[HSE06] an O vacancy with added 2 F near the interface of amorphous HfO2 on amorphous In3GaZn2O8, 2.9 Å into the amorphous In3GaZn2O8 from interface 1 (remark: one site in one model; shallow levels aren't counted): thermodynamically stable charge state for all Fermi levels in the gap of amorphous In3GaZn2O8 = 0.00 e
[TASK] Al-site Y near the a-Al2O3/a-In3GaZn2O8 interface, layer: amorphous In3GaZn2O8, distance from interface 1: 0.5 Å, bonded atoms: 5 O (remark: one site in one model; shallow levels aren't counted): thermodynamically stable charge state for all Fermi levels in the gap of amorphous In3GaZn2O8 = 0.00 e